First-principles data

r2SCAN meta-GGA predicts that La12Al5Sn [Immm] has a Sn 5s PDOS per atom integrated over occupied states of 1.4, an occupied Sn 5s band centre relative to E_F of -7.05 eV, a Sn 5p PDOS per atom integrated over occupied states of 3.1 and an occupied Sn 5p band centre relative to E_F of -1.73 eV. r2SCAN meta-GGA predicts that La2Pd4GaAl [P-3m1] has a La 5d PDOS per atom integrated over occupied states of 2.0, an occupied La 5d band centre relative to E_F of -2.54 eV, a La 4f PDOS per atom integrated over occupied states of 0.2, an occupied La 4f band centre relative to E_F of -2.37 eV, a Pd 4d PDOS per atom integrated over occupied states of 9.3 and an occupied Pd 4d band centre relative to E_F of -3.47 eV.